[r²SCAN+rVV10] CdZnSn2Sb4 (space group I-4), at 600 K: phonon frequency below which 50% of the heat is carried = 26 cm-1, phonon frequency below which 90% of the heat is carried = 72 cm-1
[r2SCAN] MgZn2(AsO4)2 (space group P21/c, No. 14), 600 K: phonon frequency below which 50% of the heat is carried = 50 cm-1, phonon frequency below which 90% of the heat is carried = 268 cm-1